First-principles data

Compound & Space group & Case & Theory & Remark & Result \\
\hline
hexagonal SiC & P6$_3$mc, hexagonal & He interstitial at the Si-core 90° basal Shockley partial dislocation, 4H polytype, Burgers vector 1/3⟨1-100⟩, line along ⟨11-20⟩, glide plane (0001), core structure: glide set, with the single-period reconstruction, one defect per 12.3 Å of line & HSE06 on r2SCAN geometries & not checked against measurements & most stable charge state at the dislocation core with the Fermi level at mid-gap 0.00 e; most stable charge state in the bulk with the Fermi level at mid-gap 0.00 e \\
cubic Si & Fd$\bar{3}$m, cubic & Mn on an interstitial site at the Frank sessile partial dislocation of interstitial type, Burgers vector 1/3⟨111⟩, line along ⟨110⟩, fault plane (111), core structure: 5/7 ring, with every atom fourfold, one defect per 15.4 Å of line & HSE06 on r2SCAN geometries & not checked against measurements & most stable charge state at the dislocation core with the Fermi level at mid-gap 1 e; most stable charge state in the bulk with the Fermi level at mid-gap 1 e; (+1/0) transition level above the bulk valence band maximum for the defect at the dislocation core 0.74 eV; charge transition level ε(+2/+1) in the bulk, relative to the VBM 0.40 eV; charge transition level ε(+1/0) in the bulk, relative to the VBM 0.99 eV \\